Computed values

When the band of the bend of OH bonded to Ga (the higher in wavenumber of 2 such; one mode per cell) at the reacting site after the step O-H* + SiMe3(NMe2) → O-SiMe3* + HNMe2 on GaAs(110) with all Ga on-top sites singly occupied by OH and all As on-top sites by H (1.4 nm² per periodic cell) is calculated with GGA-PBEsol (remark: not checked against measurements; the product may have lower forms), the infrared intensity (per cell, field normal to the surface) is 14 km/mol.
When polar o-Hf₀.₂₅Zr₀.₇₅O₂ with 3.12% of the cations replaced by Si (relaxed lattice parameters and positions (zero stress), one Zr₂₄Hf₇SiO₆₄ SQS, no configurational averaging) is calculated with r2SCAN+rVV10, the mean static permittivity (at fixed strain) is 25.8, the static permittivity along the long axis a (at fixed strain) is 21.4, the static permittivity along b (at fixed strain) is 29.1 and the static permittivity along the polar axis c (at fixed strain) is 26.9.
We ran unimolecular rate theory on CCSD(T)//PBE0-D3(BJ) on gaseous PtCl2 (10 Pa in 100 Pa N₂) (remark: the same calculation in ωB97M-V missed its lab check on main-group rates; the program warned about an electronic state; spin-orbit coupling is treated only roughly) and found that its log10 of an upper bound on the total one-step unimolecular decomposition rate in s⁻¹ (100 °C) is -34.7, its log10 of an upper bound on the total one-step unimolecular decomposition rate in s⁻¹ (200 °C) is -25.2, its log10 of an upper bound on the total one-step unimolecular decomposition rate in s⁻¹ (300 °C) is -19.0 and its log10 of an upper bound on the total one-step unimolecular decomposition rate in s⁻¹ (400 °C) is -14.7.
When a Ga atom (bonded to 4 O; 3.86 Å from the defect) at interstitial H (charge -1; as H on metal; nearest metals Zn at 1.6 Å, Ga at 1.8 Å, Ga at 2.4 Å, Ga at 2.8 Å and Ga at 2.9 Å) in amorphous 1:4:1 indium-gallium-zinc oxide is calculated with r²SCAN (remark: such values missed their lab check; a learned potential made the glass; usually not the lowest form at this charge; includes a lasting rearrangement of the glass), the quadrupole coupling C_Q of ⁷¹Ga is -30.5 MHz and the field-gradient asymmetry η is 0.62.
When the reaction TiCpCl3(g) + 3 SiH3Cl(g) → TiSi2(s) + CpH(g) + SiCl2(g) + 2 H2(g) + 4 HCl(g) is calculated with r2SCAN+rVV10//rev-vdW-DF2 (remark: this method missed its lab check, putting depositions too far uphill), the electronic reaction energy is 5.61 eV, the reaction free energy with each gas at 1 bar (200 °C) is 3.12 eV, the reaction free energy with each gas at 1 bar (300 °C) is 2.64 eV and the reaction free energy with each gas at 1 bar (400 °C) is 2.15 eV.
When the transition state of the gas-phase oxygen transfer Ru(cymene) + N2O → RuO(cymene) + N2 (triplet path, step 1 of 2; cymene: p-cymene) is calculated with ωB97X-D3(BJ), the N-O distance (bond that the reaction breaks) is 1.24 Å, the N-O Mayer bond order (bond that the reaction breaks) is 1.51, the Ru-O distance (bond that the reaction forms) is 3.29 Å and the Ru-O Mayer bond order (bond that the reaction forms) is 0.08.
When a 6-atom Ir cluster on TiN(111), with a full layer of NH in the places of the next N is calculated with r2SCAN+rVV10 (remark: an idealized termination; this method missed its lab check; reactions weren't searched for, so a lower one may exist), the energy of a form that breaks surface bonds, relative to the lowest intact form is -2.74 eV.
When one N atom on free-standing monolayer h-BN with a four-atom hole (one N and its three neighbours) is calculated with r2SCAN+rVV10 (remark: r2SCAN+rVV10 missed the one such barrier measured; the atom falls into the opening, which then holds it; a hop in from further out wasn't calculated; leaving the opening costs more; changing places with one of the sheet's atoms may be far easier), the barrier to pass through the sheet from where it lands is 0.00 eV.
When the reaction N-H* + Co(iPr-amd)2 → N-Co(iPr-amd)* + HiPr-amd (first ligand exchange; iPr-amd = N,N'-diisopropylacetamidinato) on β-Si₃N₄ (0001) surface with NH₂ and NH densities of 6.0 and 6.0 nm⁻², respectively (in-plane supercell area 1.50 nm²) is calculated with r2SCAN+rVV10 (remark: a structure isn't fully relaxed), the zero-point correction to the transition-state energy (relative to the separated reactants) is -0.09 eV, the zero-point correction to the adsorption energy before reaction is 0.00 eV and the zero-point correction to the reaction energy (from the separated reactants to the separated products) is 0.02 eV.
We ran rev-vdW-DF2 on COOH adsorbed on CO-precovered Rh(211) with 5.6 CO per nm² (slab cell with a surface area of 1.07 nm²) and found that its net Bader charge on the adsorbate is -0.17 e, its work function change on adsorption is -0.04 eV and its highest harmonic wavenumber of the adsorbate is 3529 cm-1.
We ran HSE on Au(Si)-S(Si) in c-silicon (charge 0, spin 1/2, about Cs symmetry, nucleus: Si with 4 Si at 2.36 to 2.37 Å, 3.8 Å from the atom with the most spin, mean of 2 alike) (remark: the isotropic part lacks core polarization) and found that its isotropic ²⁹Si hyperfine coupling a is -26.7 MHz and its axial ²⁹Si hyperfine coupling b (A∥ = a + 2b) is -3.97 MHz.
When the gas-phase fragmentation [SeH(NiPr₂)]⁻ (weakly associated fragments) → [Se(NiPr₂)]⁻ + H is calculated with ωB97M-V//ωB97X-D3(BJ) (remark: not checked against measurements), the dissociation energy at 0 K is 1.92 eV.
We ran r2SCAN-D4/SMD//B3LYP-D4 on the aqueous-phase scission of the Si-C linkage by HF₂⁻ in the Si(CH₃)(OH)₂-CH₃ cluster representing an organosilicate low-κ dielectric (3 extra explicit water molecules, etchant 1 M, non-lowest alternative pathway, dissociative route) (remark: this method missed its lab check; rough, as a constrained structure stands in for a saddle) and found that its Gibbs energy barrier at 25 °C (largest rise from the reactants or any minimum reached first) is 150.7 kJ/mol.
When an S atom (in CH3O3S, which has no bond to the surface; bonded to 3 O and C; accepting an H bond from N) of reacted MeSO3H (split into CH3O3S (with no bond to the surface) and H (on N)) on non-crystalline Si₂N₂O with 1.7 NH₂, 3.4 OH and 3.4 NH terminations per nm² (surface coverage 0.85 nm⁻²) is calculated with PBEsol ΔSCF on r2SCAN+rVV10 geometries (remark: its lab check passed, but had no case like this; one small patch, and a learned potential made the glass; the surface is metastable, as it has a lower form; other products may be lower), the core-level S 2p3/2 binding energy (from the vacuum level of the adsorbate-free surface, calibrated to one measured line) is 172.18 eV.
When molybdenum thermal ALD on the Mo(321) surface by alternating Mo(CO)₆ and O₂ pulses (doses: 10 Pa for 2 s then 100 Pa for 10 s, with 5 s purges) is calculated with a mean-field microkinetic model on r2SCAN+rVV10//rev-vdW-DF2 (worse than guessing on published processes) (remark: this model missed its lab check; the growth of metal is probably false, as such processes give oxides; every site acts as a step edge in the model; the model has no sink for the precursor's carbon, so any that stays limits growth; saturation is unsure, as dense layers rebuild the surface; unlimited, CVD-like growth from an endless supply of gas, with solid C favoured), the net Mo growth per cycle (400 °C) is 49000 atoms/nm².
When an O atom (bonded to 2 In, 1 Ga and 1 Zn; 2.76 Å from the defect) at an O vacancy holding two H (charge 0; as two H on metals; the missing O was bonded to 2 In and 1 Zn; nearest metals Zn at 2.0 Å, In at 2.1 Å, Zn at 2.9 Å, In at 3.1 Å and Zn at 3.4 Å) in amorphous 2:1:2 indium-gallium-zinc oxide is calculated with r²SCAN (remark: not checked against measurements; a learned potential made the glass; includes a lasting rearrangement of the glass; with the core hole its sign may differ), the initial-state O 1s binding-energy shift (relative to its element's mean in the defect-free film) is 0.23 eV and the initial-state O 1s binding-energy shift (relative to the same atom without the defect) is -0.10 eV.
We ran optB86b-vdW on r2SCAN geometries on Ca in solid solution in palladium silicide (P6̄2m, #189) (chemical potentials bounded by the elemental phases or spontaneous vacancy formation, competing compounds not considered) (remark: the same calculation in r2SCAN missed its lab check; this route is in doubt) and found that its equilibrium activation energy of diffusion by Pd vacancies, from its most stable site (Pd-rich) is 3.66 eV and its equilibrium activation energy of diffusion by Pd vacancies, from its most stable site (Si-rich) is 1.57 eV.
We ran r²SCAN on an O atom (bonded to 1 In and 2 Zn; 3.71 Å from the defect) at an O vacancy (charge 0; the missing O was bonded to 3 In and 1 Zn; nearest metals In at 1.9 Å, In at 2.2 Å, Zn at 2.5 Å, In at 2.6 Å and Ga at 3.2 Å) in amorphous In-Ga-Zn oxide (In:Ga:Zn = 4:1:1) (remark: not checked against measurements; a learned potential made the glass; with the core hole its sign may differ) and found that its initial-state O 1s binding-energy shift (relative to its element's mean in the defect-free film) is -0.45 eV and its initial-state O 1s binding-energy shift (relative to the same atom without the defect) is 0.29 eV.
When the gas-phase protonolysis TS for Ga(CH₃)₂(NH₂) + NH₃ → Ga(CH₃)(NH₂)₂ + CH₄ (on the singlet surface) is calculated with ωB97X-D3(BJ), the H-C distance (forming bond) is 1.43 Å and the H-C Mayer bond order (forming bond) is 0.46.
We ran LDA on r2SCAN+rVV10 geometries on a freestanding polar orthorhombic (Pmn2_1) HfO₂ (011) slab with 5 cation layers (indexed on a 3.4 × 5.1 × 3.8 Å cell, at -3% biaxial strain, bare, faces named by its polarization as cut) (remark: not checked against measurements; the film left that phase as it relaxed, and what it became depends on the search) and found that its excess energy per surface area (mean of both faces, relative to the equally strained crystal) is 1.074 J/m², its energy relative to the bulk monoclinic (P21/c) phase without strain is 412.6 meV per cation and its vacuum level at the polarization's positive face minus that at its negative face is 0.00 eV.
When a W atom (in Cl4W; bonded to 4 Cl, and to 3 Pt of the surface) of the adsorbed product of the step WCl5 → WCl4* + Cl* on pristine Pt(111) (surface coverage 0.94 nm⁻²) is calculated with PBEsol ΔSCF on r2SCAN+rVV10 geometries (remark: not checked against measurements; the program warned about the relaxation's electronic state; the product may have lower forms; less sure for a transition metal in a compound), the core-level W 4f7/2 binding-energy shift (relative to W bonded to 6 F in gaseous WF6, after adding the adsorbate-free surface's work function) is -6.44 eV.
When the point defect Rh(Ti) in antiferrodistortive strontium titanate (charge 0, spin 1/2, about C1 symmetry, nucleus: O with 2 Ti at 1.88 to 2.03 Å and 2 Sr at 2.65 to 2.69 Å, 4.25 Å from the atom with the most spin) is calculated with DD-PBE0 on HSE06 geometries (remark: some of the distortion may be the host's own), the isotropic ¹⁷O hyperfine coupling a is -1.12 MHz, the axial ¹⁷O hyperfine coupling b (A∥ = a + 2b) is -1.71 MHz, the quadrupole coupling eQVzz/h of ¹⁷O is -0.94 MHz and the net spin on the atom (in its Voronoi cell) is 0.010 electrons.
We ran r2SCAN+rVV10 on the reaction O-H* + O-Ti(OiPr)3* → (O)2Ti(OiPr)2* + iPrOH (later ligand exchange; following O-H* + Ti(OiPr)4 → O-Ti(OiPr)3* + iPrOH; the grafted Ti is bonded to two O and one OH of the surface) on amorphous Ta₂O₅ with 4.7 OH/nm² (in-plane supercell area 1.27 nm²) (remark: one patch of a glass that a learned potential made; the initial surface has a lower form) and found that its zero-point correction to the reaction energy (to the separated products) is 0.01 eV.
When Na interstitial near the amorphous Al₂O₃/amorphous InGa₃Zn₂O₈ interface (1.5 Å into the amorphous InGa3Zn2O8 from interface 2, bonded to 5 O + 1 Zn at charge +1, Fermi level at the VBM of amorphous InGa3Zn2O8, against bcc Na) is calculated with HISS (remark: one site in one model; includes a wider rearrangement of the stack; the defect moves or rebonds away from this site; a hybrid's energy for a metal is a doubtful reference; not checked against measurements), the formation energy (charge +1) is -4.83 eV.
We ran binary-encounter-Bethe (BEB) theory on G0W0 levels//ωB97X-D3(BJ) on gaseous Nb(OMe)2 (name: dimethoxoniobium) (remark: not checked against measurements) and found that its electron-impact ionization rate coefficient (Maxwellian electrons, kT = 2 eV) is 1.5e-15 m³/s, its electron-impact ionization rate coefficient (Maxwellian electrons, kT = 3 eV) is 7.3e-15 m³/s, its electron-impact ionization rate coefficient (Maxwellian electrons, kT = 5 eV) is 3.3e-14 m³/s and its electron-impact ionization rate coefficient (Maxwellian electrons, kT = 10 eV) is 1.3e-13 m³/s.
We ran HSE on Al(Ga)-Zn(Ga) in beta-gallium oxide (charge 0, spin 1/2, on the Ga site with 4 O at a mean 1.84 Å and the Ga site with 6 O at a mean 2.00 Å, about C1 symmetry, nucleus: Ga with 6 O at 1.93 to 2.09 Å, 3.43 Å from the atom with the most spin) (remark: the isotropic part lacks core polarization) and found that its isotropic ⁶⁹Ga hyperfine coupling a is -15.8 MHz and its axial ⁶⁹Ga hyperfine coupling b (A∥ = a + 2b) is 0.38 MHz.
When the ligand transfer F* + BCl3 → Cl* + BFCl2, which hands Cl to a top Sc atom (originally bonded to 5 F; already with 1 Cl in place of as many F) on five-coordinate site of ScF₃(100) (1.62 nm² slab cell) is calculated with rev-vdW-DF2//r2SCAN+rVV10 (remark: r2SCAN+rVV10 missed its lab check on barriers; a higher saddle may lie on the way; a lower path may exist; other bonds change too; the barrier may be largely the molecule's release from another site; the saddle covers only part of the step; the saddle may be that of another motion), the activation barrier (from the adsorbed state) is 0.84 eV, the transition-state energy (relative to the separated reactants) is -0.23 eV and the reverse barrier (from an intermediate) is 0.68 eV.
We ran r²SCAN on an O atom (bonded to 3 Ga and 1 Zn; 3.83 Å from the defect) at interstitial H (charge +1; as a hydroxyl; nearest metals Ga at 2.5 Å, Ga at 2.6 Å, Ga at 3.1 Å, Ga at 3.4 Å and Ga at 3.5 Å) in Ga-Zn-O in the amorphous phase (Ga:Zn at. ratio 5:1) (remark: such values missed their lab check; a learned potential made the glass) and found that its quadrupole coupling C_Q of ¹⁷O is 3.79 MHz and its field-gradient asymmetry η is 0.56.
When an ordered monolayer of the aminosilane C14H16F17NSi (O-H* + R-SiMe2(NMe2) → O-SiMe2R* + HNMe2, R = 1H,1H,2H,2H-perfluorodecyl) on hydroxylated α-Al₂O₃(11̄02) surface, 4.1 terminal OH groups and 4.1 bridging OH groups per nm² (molecular coverage 2.74 nm⁻², 2 per periodic cell) is calculated with optB88-vdW on rev-vdW-DF2 geometries (remark: not checked against measurements), the reaction energy per molecule (from the uncoated surface and the gas, negative if favourable) is -1.96 eV.
We ran LAK ΔSCF on r2SCAN geometries on an In atom (neighbours O at 2.17, 2.17, 2.17, 2.18, 2.20 and 2.23 Å; nearest metal In at 3.06 Å; 3.67 Å from the defect) at an O vacancy (charge +2; the missing O was bonded to 3 In; nearest metals In at 2.3 Å, In at 2.5 Å, In at 3.0 Å, In at 3.6 Å and In at 3.7 Å) in In-Zn-O in the amorphous phase (In:Zn at. ratio 5:1) (remark: not checked against measurements; a learned potential made the glass; includes a lasting rearrangement of the glass; without the cell's charged background, about 0.2 eV higher per unit of positive charge) and found that its core-level In 3d binding-energy shift (relative to its element's mean in the defect-free film) is -0.13 eV.
When the reaction NiCp(NO)* → Ni(NO)* + (Cp)* on Ni-terminated δ-Ni2Si(100) (axes b < a < c) precovered with 13.4 Si per nm² (1.05 nm² cell) is calculated with r2SCAN+rVV10//rev-vdW-DF2 (remark: the same calculation in rev-vdW-DF2 missed its lab check on clean surfaces' barriers; an adsorbed state may be short-lived; the barrier may be too high, as the path starts above the reactants' lowest state; the surface itself rearranges; DFT didn't follow the whole path), the activation barrier from the adsorbed reactant is 1.72 eV.
When the gas-phase protolysis Cu(P(CH3)3)Cp + CH3OH → Cu(P(CH3)3)(CH3O) + CpH is calculated with ωB97X-D3(BJ), the activation entropy at 298 K and 1 bar (from separated reactants, singlet path) is -167.3 J/(mol K) and the zero-point contribution to the activation enthalpy (from separated reactants, singlet path) is -8.0 kJ/mol.